First-principles data

Within r2SCAN-D4/SMD//B3LYP-D4, aqueous-phase rupture of the Si–N linkage in Si(CH3)3-NHSiH3, a cluster mimicking SiCN, by HF2⁻ in the presence of NH4⁺ (direct mechanism with no adduct intermediate, 3 additional explicit waters, preformed etchant complex at 1 mol/L) (remark: this method missed its lab check; ωB97M-V's Si-N barriers are far below those from measured etch rates) is found to have a Gibbs energy barrier at 25 °C (largest rise from the reactants or any minimum reached first) of 62.3 kJ/mol and a log10 of the Eyring rate per bond in s⁻¹ (25 °C, 1 mol/L of preassociated etchant) of 1.9.
the splitting of the silicon–hydrogen bond of Si(SiH3)3–H (a cluster mimicking silicon) by HF dissolved in water (with 1 more explicit water and 1 M etchant, direct path bypassing any adduct) was studied in r2SCAN-D4/SMD//B3LYP-D4 (remark: this method missed its lab check), where its Gibbs energy barrier at 25 °C (largest rise from the reactants or any minimum reached first) equals 139.0 kJ/mol and its log10 of the Eyring rate per bond in s⁻¹ (25 °C, 1 mol/L of etchant) equals -11.6.
Within LC-ωPBE-D3(BJ)/SMD//B3LYP-D4, the aqueous cleavage of the Si-O bond of Si(CH3)2(OH)-OSi(OH)3 (a cluster model of a low-k organosilicate) by HF with H3PO4 (3 further explicit waters, etchant at 1 mol/L, its parts already together, an alternative to the lowest path found, associative path) (remark: this method missed its lab check) is found to have a Gibbs energy barrier at 25 °C (largest rise from the reactants or any minimum reached first) of 81.0 kJ/mol.
Within PBE0-D3(BJ)/SMD//B3LYP-D4, Si–Si bond cleavage in the SiGe cluster model Si(OH)3-Si(GeH3)3 by F⁻ in aqueous solution (extra explicit waters: 3, etchant: 1 M, mechanism: associative) (remark: this method missed its lab check) is found to have a Gibbs energy barrier at 25 °C (largest rise from the reactants or any minimum reached first) of 46.5 kJ/mol and a log10 of the Eyring rate per bond in s⁻¹ (25 °C, 1 mol/L of etchant) of 4.7.
Within PBE0-D3(BJ)/SMD//B3LYP-D4, Si–O bond cleavage in SiF3-OSiH3 (a cluster model of SiO2) by F⁻ in aqueous solution (no further explicit waters, etchant at 1 mol/L, associative path) (remark: this method missed its lab check; rough, as its top isn't a saddle; with so few waters the barrier may be far off) is found to have a Gibbs energy barrier at 25 °C (largest rise from the reactants or any minimum reached first) of 145.3 kJ/mol and a log10 of the Eyring rate per bond in s⁻¹ (25 °C, 1 mol/L of etchant) of -12.7.
the In(OH)2(H2O)-AsH2 + Cl2 reaction in water (In–As bond oxidation, cluster model of InAs) (+3 explicit H₂O, c(etchant) = 1 mol/L, stepwise oxidation, alternative to the most favorable path found) was studied in LC-ωPBE-D3(BJ)/SMD//B3LYP-D4 (remark: this method missed its lab check; rough, as a constrained structure stands in for a saddle; the metal has fewer neighbors than in many solids, so may react far more easily than its film; the metal may hold too few waters; ωB97M-V's barriers on metals are below measured ones), where its Gibbs energy barrier at 25 °C (largest rise from the reactants or any minimum reached first) equals 13.7 kJ/mol.
Within r2SCAN-D4/SMD//B3LYP-D4, aqueous Si–O scission in a Si(OSiH3)3-OH cluster used to model SiO2 (H2O as the attacking species, F⁻ as the assisting anion) (3 additional explicit H₂O, etchant at 1 mol L⁻¹, alternative pathway (associative) rather than the lowest found) (remark: this method missed its lab check) is found to have a Gibbs energy barrier at 25 °C (largest rise from the reactants or any minimum reached first) of 63.2 kJ/mol.
Within PBE0-D3(BJ)/SMD//B3LYP-D4, the aqueous cleavage of the Al-N bond of AlCl2(H2O)-NHAl(OH)2(H2O) (a cluster model of AlN) by H2O2 (keeping its O-O bond) (3 extra explicit H2O, [etchant] = 1 M, incoming ligand coordinates to the metal first) (remark: this method missed its lab check; the metal has fewer neighbors than in many solids, so may react far more easily than its film; the metal may hold too few waters; ωB97M-V's barriers on metals are below measured ones; forms with a further bridge, which can be much lower, were left out) is found to have a Gibbs energy barrier at 25 °C (largest rise from the reactants or any minimum reached first) of 81.5 kJ/mol and a log10 of the Eyring rate per bond in s⁻¹ (25 °C, 1 mol/L of etchant) of -1.5.
Within LC-ωPBE-D3(BJ)/SMD//B3LYP-D4, the oxidation of the Si–Ge bond in SiGe (modeled by the cluster SiH(OH)2-GeH3) by H2O2 combined with HCl in aqueous solution (stepwise oxidation mechanism, with 3 additional explicit waters, etchant as a preformed complex at 1 M) (remark: this method missed its lab check; ωB97M-V's barriers for Ge and SiGe are far above those from measured etch rates) is found to have a Gibbs energy barrier at 25 °C (largest rise from the reactants or any minimum reached first) of 102.7 kJ/mol and a log10 of the Eyring rate per bond in s⁻¹ (25 °C, 1 mol/L of preassociated etchant) of -5.2.
Within ωB97M-V/SMD//B3LYP-D4, the AlCl2(H2O)-AsH2 + H2O2 reaction in water (Al–As bond oxidation, cluster model of AlAs) (+3 explicit H₂O, c(etchant) = 1 mol/L, stepwise oxidation, alternative to the most favorable path found) (remark: this method missed its lab check; the metal has fewer neighbors than in many solids, so may react far more easily than its film; the metal may hold too few waters; ωB97M-V's barriers on metals are below measured ones) is found to have a Gibbs energy barrier at 25 °C (largest rise from the reactants or any minimum reached first) of 49.1 kJ/mol.
Ge-Si bond oxidation in an aqueous medium with HO2⁻ as the oxidant (SiGe represented by a Ge(SiH3)(OH)2-SiH3 cluster) (1 further explicit water, etchant at 1 mol/L, an alternative to the lowest path found, multistep oxidation) was studied in DLPNO-CCSD(T)/CBS//B3LYP-D4 plus ωB97M-V/SMD solvation (remark: this method missed its lab check; with so few waters the barrier may be far off; ωB97M-V's barriers for Ge and SiGe are far above those from measured etch rates), where its Gibbs energy barrier at 25 °C (largest rise from the reactants or any minimum reached first) equals 38.5 kJ/mol.
the aqueous cleavage of the Si-Si bond of SiH3-SiH3 (a cluster model of silicon) by water (2 further explicit waters, in pure water, an alternative to the lowest path found, direct path with no adduct) was studied in PBE0-D3(BJ)/SMD//B3LYP-D4 (remark: this method missed its lab check), where its Gibbs energy barrier at 25 °C (largest rise from the reactants or any minimum reached first) equals 156.1 kJ/mol.
Within LC-ωPBE-D3(BJ)/SMD//B3LYP-D4, the rupture of the Si–N linkage upon OH⁻ attack on Si(OH)3–NHSiH3 (a molecular model of silicon nitride) in aqueous media (extra explicit waters: 6, etchant: 1 M, mechanism: associative) (remark: this method missed its lab check; ωB97M-V's Si-N barriers are far below those from measured etch rates) is found to have a Gibbs energy barrier at 25 °C (largest rise from the reactants or any minimum reached first) of 62.5 kJ/mol and a log10 of the Eyring rate per bond in s⁻¹ (25 °C, 1 mol/L of etchant) of 1.8.
Within ωB97M-V/C-PCM//B3LYP-D4, the NH3-aided aqueous reaction of water with the SiGe model cluster Ge(SiH3)3-SiH3 that breaks the Ge–Si bond (3 additional explicit waters, etchant concentration 1 mol/L, direct mechanism with no adduct formation, alternative to the lowest-energy path located) (remark: this method missed its lab check; ωB97M-V's barriers for Ge and SiGe are far above those from measured etch rates) is found to have a Gibbs energy barrier at 25 °C (largest rise from the reactants or any minimum reached first) of 202.3 kJ/mol.
Within ωB97M-V/C-PCM//B3LYP-D4, aqueous-phase rupture of the Si–N linkage in Si(CH2SiH3)(OH)2-NHSiH3, a cluster mimicking SiCN, by OH⁻ in the presence of N(CH3)4⁺ (1 M pre-complexed etchant, +3 explicit H2O, associative route) (remark: this method missed its lab check; ωB97M-V's Si-N barriers are far below those from measured etch rates) is found to have a Gibbs energy barrier at 25 °C (largest rise from the reactants or any minimum reached first) of 77.3 kJ/mol and a log10 of the Eyring rate per bond in s⁻¹ (25 °C, 1 mol/L of preassociated etchant) of -0.7.
H3O⁺-mediated Si–O bond hydrolysis in Si(OH)3–OSi(OH)3 (SiO2 cluster model) in aqueous solution (6 additional explicit H₂O, etchant at 1 mol L⁻¹, alternative pathway (associative) rather than the lowest found) was studied in LC-ωPBE-D3(BJ)/SMD//B3LYP-D4 (remark: this method missed its lab check; probably too high, as the hydronium must stay beside the bond), where its Gibbs energy barrier at 25 °C (largest rise from the reactants or any minimum reached first) equals 83.7 kJ/mol.
Within ωB97M-V/C-PCM//B3LYP-D4, the oxidation of the In–P bond in In(OH)2(H2O)-PH2 (a cluster model of InP) by aqueous H2O2 in the presence of H3O⁺ (stepwise oxidation mechanism, with 3 additional explicit waters, etchant as a preformed complex at 1 M) (remark: this method missed its lab check; probably too high, as this functional overestimates saddles with a long O-O bond; the metal has fewer neighbors than in many solids, so may react far more easily than its film; the metal may hold too few waters; ωB97M-V's barriers on metals are below measured ones) is found to have a Gibbs energy barrier at 25 °C (largest rise from the reactants or any minimum reached first) of 105.9 kJ/mol and a log10 of the Eyring rate per bond in s⁻¹ (25 °C, 1 mol/L of preassociated etchant) of -5.8.
the aqueous cleavage of the Si-N bond of Si(NH2)2(OH)-NH2 (a cluster model of silicon nitride) by HF with HCl (3 further explicit waters, etchant at 1 mol/L, its parts already together, associative path) was studied in ωB97M-V/C-PCM//B3LYP-D4 (remark: this method missed its lab check; ωB97M-V's Si-N barriers are far below those from measured etch rates), where its Gibbs energy barrier at 25 °C (largest rise from the reactants or any minimum reached first) equals 25.8 kJ/mol and its log10 of the Eyring rate per bond in s⁻¹ (25 °C, 1 mol/L of preassociated etchant) equals 8.3.
Within LC-ωPBE-D3(BJ)/SMD//B3LYP-D4, the aqueous-phase Si–N bond cleavage of Si(SiH3)2(NH2)–NHSiH3 (Si-rich nitride cluster) by OH⁻ ion (extra explicit waters: 3, etchant: 1 M, mechanism: associative) (remark: this method missed its lab check; ωB97M-V's Si-N barriers are far below those from measured etch rates) is found to have a Gibbs energy barrier at 25 °C (largest rise from the reactants or any minimum reached first) of 66.1 kJ/mol and a log10 of the Eyring rate per bond in s⁻¹ (25 °C, 1 mol/L of etchant) of 1.2.
the aqueous cleavage of the Si-O bond of Si(OH)2-O in the ring Si(OH)2O(SiH2O)4 (a cluster model of SiO2) by HO2⁻ (keeping its O-O bond) (extra explicit waters: 3, etchant: 1 M, mechanism: associative) was studied in ωB97M-V/SMD//B3LYP-D4 (remark: this method missed its lab check), where its Gibbs energy barrier at 25 °C (largest rise from the reactants or any minimum reached first) equals 55.0 kJ/mol, its log10 of the Eyring rate per bond in s⁻¹ (25 °C, 1 mol/L of etchant) equals 3.2 and its log10 of the second-order Eyring rate constant per bond in L mol⁻¹ s⁻¹ (25 °C, dilute limit) equals 6.8.
Within ωB97M-V/C-PCM//B3LYP-D4, the aqueous-phase reaction of OH⁻ with Si(SiH3)(OH)2-SiH3 (Si cluster model) that breaks the Si-Si bond (associative path, 1 extra explicit water, 1 M etchant) (remark: this method missed its lab check; with so few waters the barrier may be far off) is found to have a Gibbs energy barrier at 25 °C (largest rise from the reactants or any minimum reached first) of 39.5 kJ/mol and a log10 of the Eyring rate per bond in s⁻¹ (25 °C, 1 mol/L of etchant) of 5.9.
Within LC-ωPBE-D3(BJ)/SMD//B3LYP-D4, Si(SiH3)3-Cl + OH⁻ (Si-Cl cleavage in water, cluster model of halogen-etched Si) (without additional explicit water molecules, etchant 1 mol L⁻¹, direct path (no adduct)) (remark: this method missed its lab check; rough, as its top isn't a saddle; with so few waters the barrier may be far off) is found to have a Gibbs energy barrier at 25 °C (largest rise from the reactants or any minimum reached first) of 26.1 kJ/mol and a log10 of the Eyring rate per bond in s⁻¹ (25 °C, 1 mol/L of etchant) of 8.2.
the aqueous cleavage of the Si-N bond of Si(OH)3-NH2 (a cluster model of silicon nitride) by H3PO4 (no further explicit waters, etchant at 1 mol/L, associative path) was studied in r2SCAN-D4/SMD//B3LYP-D4 (remark: this method missed its lab check; ωB97M-V's Si-N barriers are far below those from measured etch rates), where its Gibbs energy barrier at 25 °C (largest rise from the reactants or any minimum reached first) equals 23.6 kJ/mol and its log10 of the Eyring rate per bond in s⁻¹ (25 °C, 1 mol/L of etchant) equals 8.7.
Within ωB97M-V/SMD//B3LYP-D4, hydrolysis of the Si–O bond in the SiO2 cluster model SiF3-OSiH3 by H2O in aqueous solution (no further explicit waters, etchant at 1 mol/L, associative path) (remark: this method missed its lab check) is found to have a Gibbs energy barrier at 25 °C (largest rise from the reactants or any minimum reached first) of 112.0 kJ/mol and a log10 of the Eyring rate per bond in s⁻¹ (25 °C, in pure water) of -6.8.